Calculated properties

Calculations on diffusion of interstitial Ag in ordered zinc-blende InGaAs2 in P-4m2, no. 115 (q=+1) with HSE06 yield a barrier to long-range migration in three dimensions of 0.37 eV.
Calculations on diffusion of interstitial Ge in fluorite-type CaF2 in Fm-3m, no. 225 (q=0) with r2SCAN yield a barrier to long-range migration in three dimensions of 0.84 eV.
Calculations on O migration by the vacancy mechanism in Ba5Nb4O15 in P-3m1 (charge: -2, path: the easiest) with r2SCAN on a learned potential's paths yield a migration barrier Em of 1.03 eV.
Calculations on the Mg–vacancy pair moving on the Ni sublattice in orthorhombic NiSi in Pnma, no. 62 with r2SCAN (remark: 1 of the search's elastic bands or relaxations gave no result, which could hide a lower path) yield a [0 1 0] migration barrier of 2.67 eV and a migration barrier ΔEm in all three dimensions (upper limit) of 2.75 eV.